Calculated properties

[DFT-PBEsol] L12 Pt3Pb, substitutional Cd on the Pb site, 1 in 8 (remark: doubtful): mean density of states in a window of roughly ±0.4 eV centred on E_F = 0.377 states/eV per atom
[DFT-PBEsol] Co2Cu (P-3m1, no. 164): mean density of states in a window of roughly ±0.4 eV centred on E_F = 0.811 states/eV per atom, near-E_F spin polarization = -57.65 %, maximum local spin moment = 1.663 μB
[DFT-PBE] RuNiAgAl2 (I4mm), In substituting for Ag, 1 in 5: mean density of states in a window of roughly ±0.4 eV centred on E_F = 0.364 states/eV per atom
[PBE+D3(BJ)] Bi3Se4 (R-3m), P substituting for Se (6-fold site), 6.25% P (remark: doubtful): mean density of states in a window of roughly ±0.4 eV centred on E_F = 0.294 states/eV per atom
[DFT-PBEsol] NbMoC2 (P-3m1, no. 164): mean density of states in a window of roughly ±0.4 eV centred on E_F = 0.585 states/eV per atom
[r2SCAN+SOC] ordered Hf0.5Zr0.5N (C2/m, no. 12), substitutional C on the N site (next to 3 Hf and 3 Zr), 6.25% C: mean density of states in a window of roughly ±0.4 eV centred on E_F = 0.297 states/eV per atom
[DFT-PBEsol] TaWMoP3 (Amm2, no. 38): mean density of states in a window of roughly ±0.4 eV centred on E_F = 0.401 states/eV per atom
[DFT-PBEsol] delta-Al3Ni2: mean density of states in a window of roughly ±0.4 eV centred on E_F = 0.291 states/eV per atom
[DFT-PBE] Ti3VSi2Ge2 (Pmmm, no. 47), substitutional Al on the Ge site, under -1.6% of biaxial strain in the (001) plane (on the ordered crystal's own axes), 12.5% Al: mean density of states in a window of roughly ±0.4 eV centred on E_F = 0.693 states/eV per atom
[DFT-PBE] ordered Zr0.5Ti0.5N (R-3m, no. 166), substitutional B on the N site (next to 3 Ti and 3 Zr), 1 in 16: mean density of states in a window of roughly ±0.4 eV centred on E_F = 0.365 states/eV per atom
[DFT-PBE] SrPd2As2 (I4/mmm), neutral As-on-Pd antisite, 25-atom cell: mean density of states in a window of roughly ±0.4 eV centred on E_F = 0.413 states/eV per atom
[RPBE] Nb5CrGa2 (P-4m2, no. 115): mean density of states in a window of roughly ±0.4 eV centred on E_F = 1.090 states/eV per atom, near-E_F spin polarization = -17.07 %, maximum local spin moment = 1.471 μB
[DFT-r2SCAN] TiMoS2Se2 (P3m1, no. 156), neutral native Mo interstitial, 24-atom cell: mean density of states in a window of roughly ±0.4 eV centred on E_F = 0.365 states/eV per atom
[DFT-PBEsol] YTiGe (P4/nmm, no. 129), neutral Y vacancy defect, 24-atom cell: mean density of states in a window of roughly ±0.4 eV centred on E_F = 1.117 states/eV per atom
[r2SCAN+D3(BJ)-ATM] TaW2Si6 (C2/m, no. 12): mean density of states in a window of roughly ±0.4 eV centred on E_F = 0.212 states/eV per atom
[DFT (LDA)] ordered Sn0.5Ge0.25Si0.25 (P3m1, no. 156), substitutional P on the Si site (next to 1 Ge and 3 Sn), 1 in 8: mean density of states in a window of roughly ±0.4 eV centred on E_F = 0.157 states/eV per atom
[r2SCAN+rVV10] Ge2SbGaTe5 (P3m1): mean density of states in a window of roughly ±0.4 eV centred on E_F = 0.301 states/eV per atom
[DFT-PBE] Hf2ZrCN (R3m, no. 160), substitutional P on the N site, 1 in 7 (remark: doubtful: the average over energy may be far from the value at the Fermi level itself, and can even change the other way): mean density of states in a window of roughly ±0.4 eV centred on E_F = 0.510 states/eV per atom
[DFT-r2SCAN] Zr6Co4GeSi5 (Cm, no. 8), neutral native Si interstitial, 48-atom cell: mean density of states in a window of roughly ±0.4 eV centred on E_F = 0.654 states/eV per atom
[AM05] Mn (Fm-3m), Mo substituting for Mn, 12.5% Mo: mean density of states in a window of roughly ±0.4 eV centred on E_F = 1.443 states/eV per atom, cell spin magnetic moment = 0.006 μB, maximum local spin moment = 0.065 μB
[DFT-r2SCAN] TaNbN2 (Cm), neutral Ta vacancy (3-fold site), 24-atom cell: mean density of states in a window of roughly ±0.4 eV centred on E_F = 0.251 states/eV per atom
[DFT-r2SCAN] Al3V3C4O4 (Pm, no. 6): mean density of states in a window of roughly ±0.4 eV centred on E_F = 0.193 states/eV per atom, near-E_F spin polarization = 65.31 %, maximum local spin moment = 1.118 μB
[DFT-r2SCAN] α-ThSi2-type LaSi2 (I4_1/amd, no. 141): mean density of states in a window of roughly ±0.4 eV centred on E_F = 0.435 states/eV per atom
[DFT-r2SCAN] Ru2RhNiAl4 (Pmm2, no. 25), neutral Rh vacancy defect, 32-atom cell: mean density of states in a window of roughly ±0.4 eV centred on E_F = 0.329 states/eV per atom
[DFT-r2SCAN] Zr6CN5 (Cmmm), O substituting for N (site 3 of 3), 20% O: mean density of states in a window of roughly ±0.4 eV centred on E_F = 0.336 states/eV per atom
[LDA (VWN)] NbMo2 (P-3m1, no. 164), substitutional Sn on the Nb site, under +2.4% of biaxial strain in the (0001) plane ({111} on the underlying cubic axes), 25% Sn: mean density of states in a window of roughly ±0.4 eV centred on E_F = 0.632 states/eV per atom
[DFT-r2SCAN] WO2 (Fddd): mean density of states in a window of roughly ±0.4 eV centred on E_F = 0.275 states/eV per atom
[DFT-PBE] TaSn2S5Te, freestanding sheet: mean density of states in a window of roughly ±0.4 eV centred on E_F = 0.229 states/eV per atom
[PBE+D3(BJ)] TaWS2Se2 (P3m1), Cr substituting for Ta, 1 in 4: mean density of states in a window of roughly ±0.4 eV centred on E_F = 0.281 states/eV per atom, near-E_F spin polarization = -27.36 %, cell spin magnetic moment = 1.805 μB, maximum local spin moment = 1.533 μB
[BLYP] TaMoN2 (P-3m1, no. 164): mean density of states in a window of roughly ±0.4 eV centred on E_F = 0.383 states/eV per atom
[PW91] (10-10)-oriented WN surface (P6_3mc, no. 186), 5.0 Å film (remark: doubtful): mean density of states in a window of roughly ±0.4 eV centred on E_F = 0.801 states/eV per atom
[DFT-r2SCAN] Pd3B (Pnma), C substituting for B, 25% C: mean density of states in a window of roughly ±0.4 eV centred on E_F = 0.395 states/eV per atom